Q: What does GGA-PBEsol give for a (110) slab of MnV2Ti2 [I4/mmm, No. 139] (8.5 Å slab)?
A: The vacuum work function is 4.69 eV.

Task: estimate the PBEsol+DMFT result for Sb_S in Ag3CrS4 [I-42m, No. 121] (1 of 16 replaced).
Answer: max. long-lived d moment (PM state) 1.784 μB and max. d-shell μ_inst 2.460 μB

Task: estimate the rev-vdW-DF2 result for W2S3Te [P2/m, No. 10].
Answer: V/N 19.8 Å3/atom

Q: What does rVV10 give for TiZr2S6 [P-3m1, No. 164]?
A: The calculated largest eigenvalue gap in the neighborhood of the Fermi level is 0.348 eV and the calculated HOMO-LUMO energy gap ΔEHL is 0.348 eV.